Simulation summary

When the C-Zn pair (C$_{\mathrm{N}}$–Zn$_{\mathrm{Al}}$) in wurtzite AlN in P6$_{3}$mc, hexagonal (charge -1, spin 1/2, about C3v symmetry, nucleus: N with 3 Al at 1.85 to 1.86 Å and 1 Zn at 2.00 Å, 3.3 Å from the atom with the most spin, mean of 3 alike) is calculated with PBEsol on HSE06 geometries, the ¹⁴N isotropic hyperfine coupling constant is 3.79 MHz, the ¹⁴N anisotropic hyperfine constant b (A∥ = a + 2b) is 2.58 MHz, the quadrupolar coupling constant C$_{Q}$ for nitrogen-14 is 0.71 MHz and the local spin population from Voronoi analysis is 0.050 electrons.